Calculated properties

Calculations on SiHCl<sub>3</sub>/Si(100)-p(2×2), clean surface with buckled dimers (coverage 0.85 per nm², reacted: split into SiHCl2 (on Si) and Cl (on Si), 1 Si-Cl bond opened) with RPBE-D3//r²SCAN+rVV10 (remark: the same calculation in r2SCAN+rVV10 missed its lab check; other products may be lower) yield an E<sub>ads</sub> for reactive adsorption from the gas phase (negative if exothermic) of -2.20 eV.
With HSE06-D3//r²SCAN+rVV10, we obtain for AlMe2(OiPr) adsorbed on dried amorphous SiO2, with strained, exposed Si and 1.4 free OH per nm² (coverage 0.69 per nm², reacted: its Al on 1 O, its O on 1 Si, inserted into a surface bond, and in the surface 1 Si-O bond opened) (remark: the same calculation in r2SCAN+rVV10 missed its lab check; one small patch, and a learned potential made the glass; counts from the monomer, though the vapour can be largely dimers; the surface is metastable, as it has a lower form; other products may be lower) an E<sub>ads</sub> for reactive adsorption from the gas phase (negative if exothermic) of -3.64 eV.